First-principles data

DFT (r2SCAN) gives an O atom (bonded to 2 In and 1 Ga at 1.88 to 2.14 Å) in InGaZnO4 (amorphous, low density, 5.24 g/cm³) (quenched structure 6, no defects) (remark: such values missed their lab check; a learned potential made the glass; the sign means little, as η is near 1) a quadrupole coupling C_Q of ¹⁷O of 3.98 MHz and a field-gradient asymmetry η of 0.95.